Calculated properties

Calculations on orthorhombic Y$_{2}$Cu$_{2}$O$_{5}$ (Pnma, orthorhombic) with r2SCAN meta-GGA (remark: without LO-TO splitting) yield a highest zone-center phonon of 722 cm⁻¹.
Calculations on orthorhombic PtSiS (Pca2$_{1}$, orthorhombic) (T = 600 K) with r2SCAN meta-GGA yield a cubic forces at classical thermal displacements percent of harmonic of 16, a four phonon percent of heat carrying phonons scattering of 8 and a tunnelling percent of conductivity of 1.
With r2SCAN+SOC, we obtain for electrons in the conduction band of orthorhombic PtSnS (Pca2$_{1}$, orthorhombic) (remark: The undoped crystal's own electrons and holes change the coefficient by 10 μV/K or more up to 10¹⁹ per cm³ at 900 K, and the second set's often at heavier doping and lower temperature too. Those values hang on the gap, and on giving electrons and holes the same relaxation time. r2SCAN usually makes a gap too narrow. HSE06 gives these bands a gap of 1.03 eV) a Seebeck coefficient at 300 K (doping 1e+18 per cm³) of -405 μV/K, a Seebeck coefficient at 300 K (doping 1e+19 per cm³) of -226 μV/K, a Seebeck coefficient at 300 K (doping 1e+20 per cm³) of -102 μV/K and a Seebeck coefficient at 300 K (doping 1e+21 per cm³) of -42 μV/K.
With r2SCAN and HSE06, we obtain for orthorhombic Sr$_{2}$LaCu$_{2}$GaO$_{7}$ (Ima2, orthorhombic) an elastic constant (C11) of 190 GPa, an elastic constant (C12) of 84.2 GPa, an elastic constant (C13) of 77.6 GPa, an elastic constant (C22) of 216 GPa, an elastic constant (C23) of 81.2 GPa and an elastic constant (C33) of 237 GPa.